First-principles data

| Crystal | System | Theory | Average distance between the defect Be and its 3 neighbouring As atoms in a supercell of 64 lattice sites sampled at a single k-point [angstrom] | Total spin magnetic moment [μ_B] |
|---|---|---|---|---|
| aluminium arsenide | beryllium at the aluminum position next to an arsenic-site vacancy (Be_Al–V_As), 0 charge state, C_3v configuration | DFT-r2SCAN | 2.219 | 0 |